First-principles data

With SCAN, we obtain for Hf2Zr4CN5 (space group C2/m) (remark: doubtful: it includes the strain energy of another functional's geometry) an energy relative to the composition-weighted average of Hf6CN5 and Zr6CN5 in their C2/m forms of -4.829 meV per atom.